Task: estimate the B3LYP result for EuLiPSe4 in #40.
Answer: formation enthalpy -1.1 eV per atom